DFT (PBEsol) predicts that Sr₄Zr₃O₁₀ in the Ruddlesden-Popper structure (at zero stress) (remark: not checked against measurements; the Ruddlesden-Popper cell can't hold tilts that may lower it) has an energy relative to 3 perovskite SrZrO3 + 1 rock-salt SrO of 79.1 meV per formula unit.